DFT results

r²SCAN gives HfZrIn in I4mm a mean Bader charge (Hf) of 0.29 e, a mean Bader charge (Zr) of 0.84 e and a mean Bader charge (In) of -1.13 e.
r2SCAN+rVV10 predicts that YTeSe in Immm has a mean Bader charge (Y) of 1.91 e, a mean Bader charge (Te) of -0.64 e and a mean Bader charge (Se) of -1.27 e.
r²SCAN gives Nd3O3(PO4) in C2/m a mean Bader charge (Nd) of 2.22 e, a mean Bader charge (P) of 3.86 e and a mean Bader charge (O) of -1.50 e.
r²SCAN predicts that Ti2CrGe6 in C222 has a mean Bader charge (Ti) of 1.27 e, a mean Bader charge (Cr) of 0.69 e and a mean Bader charge (Ge) of -0.54 e.
r²SCAN gives Ca3Co2Ga7 in Cmmm a mean Bader charge (Ca) of 1.32 e, a mean Bader charge (Co) of -0.64 e and a mean Bader charge (Ga) of -0.38 e.
r²SCAN predicts that Mg6Pt2Sn in Immm has a mean Bader charge (Mg) of 1.46 e, a mean Bader charge (Pt) of -3.25 e and a mean Bader charge (Sn) of -2.27 e.
r2SCAN+rVV10 predicts that SbAsP2 in R3m has a mean Bader charge (Sb) of 0.52 e, a mean Bader charge (As) of 0.08 e and a mean Bader charge (P) of -0.30 e.
r2SCAN+U gives MgFeRhO4 in P4122 a mean Bader charge (Mg) of 1.75 e, a mean Bader charge (Fe) of 1.91 e, a mean Bader charge (Rh) of 1.35 e and a mean Bader charge (O) of -1.25 e.